Simulation summary

At the PET-OMat-S (machine-learned potential) level, molybdenum replacing zirconium in orthorhombic zirconium pentatelluride (space group Cmcm, orthorhombic) (1 in 6) (remark: doubtful: it includes the strain energy of another functional's geometry) shows a substitutional energy of 2.9 eV.

According to PBEsol, oxygen replacing nitrogen (site 3 of 6) in monoclinic Ga5AlN6 (space group Cm, monoclinic) (1 in 18) has a substitutional energy of -0.6 eV.

At the PBEsol+D3(BJ) level, iodine replacing selenium in trigonal InGa3SeS3 (space group P3m1, trigonal) (1 in 4) (remark: doubtful: it includes the strain energy of another functional's geometry) shows a substitutional energy of 1.0 eV.

At the PBEsol level, Sb substituting for W in WSiO4 (space group I-4m2) (1 in 4) (remark: doubtful: it includes the strain energy of another functional's geometry) shows a substitutional energy of 0.8 eV.

At the PBE level, Ge substituting for P (next to 1 Al and 3 Ga) in Ga2AlP2Sb (space group P3m1) (1 in 8) shows a substitutional energy of 1.0 eV.

According to PBE, tantalum replacing niobium in hexagonal NbMoSe2Te2 (space group P-6m2, hexagonal) (1 in 4) (remark: doubtful: it includes the strain energy of another functional's geometry) has a substitutional energy of 0.1 eV.

According to MACE-MPA-0 (machine-learned potential), thallium replacing cadmium (next to 3 S and 1 Te) in monoclinic Cd2MgZnS3Te (space group Pm, monoclinic) (1 in 8) has a substitutional energy of 1.2 eV.

At the PET-MAD-S 1.6 (machine-learned potential) level, antimony replacing hafnium in orthorhombic SnHfO4 (space group Cmmm, orthorhombic) (1 in 4) shows a substitutional energy of 7.3 eV.

At the LDA level, antimony replacing germanium in orthorhombic Si4C3Ge (space group Amm2, orthorhombic) (1 in 4) (remark: doubtful: it includes the strain energy of another functional's geometry) shows a substitutional energy of 2.1 eV.

At the r2SCAN+rVV10 level, bromine replacing selenium (site 1 of 2) in rhombohedral ordered MgS0.5Se0.5 (space group R3m, rhombohedral) (1 in 8) (remark: doubtful: it includes the strain energy of another functional's geometry) shows a substitutional energy of 2.0 eV.

At the MACE-MPA-0 (machine-learned potential) level, lanthanum replacing strontium in tausonite (strontium titanate) (1 in 8) shows a substitutional energy of -1.5 eV.

According to r2SCAN, silver replacing nickel (site 2 of 3) in monoclinic Ni3PtSi4 (space group Pm, monoclinic) (1 in 12) has a substitutional energy of 2.7 eV.